First-principles data

We ran HSE06 on r2SCAN geometries on a Zn atom (neighbours O at 1.92, 1.93, 1.99 and 2.01 Å; nearest metal Zn at 3.00 Å; 4.71 Å from the defect) at an O vacancy holding one H (charge 0; as H on metal; the missing O was bonded to 3 In and 1 Ga; nearest metals Ga at 1.9 Å, In at 2.3 Å, In at 2.5 Å, In at 2.8 Å and In at 2.9 Å) in amorphous InGaZnO4 of low density (5.53 g/cm³) (remark: a learned potential made the glass; this form is never the stable one in HSE06) and found that its s-like net spin within the atom's PAW radius is -0.001 electrons, its atomic p spin population (PAW sphere) is -0.001 electrons and its d spin density integrated over the atom's PAW sphere is 0.001 electrons.